DFT results

The (010) surface of Mg3ZnO4 (space group Cm) (4.9 Å film) was studied in GGA-PBEsol, where its electron affinity equals 3.03 eV.
Within GGA-PBEsol, the (110) surface of Cs2KNiF6 (space group Fm-3m) (12.5 Å film) is found to have a net magnetic moment of 0.10 μB per atom.
Zr5TiN6 (space group P-3m1) was studied in HISS, where its density of states within about 0.4 eV of the Fermi level equals 0.268 states/eV per atom.
Cu substituting for Al in gamma′-Ni3Al (space group Pm-3m) (1 in 8) was studied in r²SCAN, where its density of states within about 0.4 eV of the Fermi level equals 0.693 states/eV per atom, its spin polarisation near the Fermi level equals -52.69 %, its net spin moment of the cell equals 8.499 μB and its largest spin moment on one atom equals 0.421 μB.
Within PET-OMat-S (machine-learned potential), a (100)-oriented Pb₄S₂SeTe surface (space group C2/m) (21.1 Å film) is found to have a surface energy of 0.39 J/m².
Within PET-OMAD-S (machine-learned potential), BaCaMg₄Bi₄ (space group Cmmm) is found to have a volume of 30.3 Å³ per atom.
Within GGA-PBEsol, a (110)-oriented HfRhNiSn surface (space group F-43m) (4.5 Å film) is found to have a surface energy of 1.56 J/m².
The (110) surface of Ag2PdO2 (space group C2/m) (5.6 Å film) was studied in GW (G0W0 from r2SCAN), where its calculated band gap equals 1.09 eV.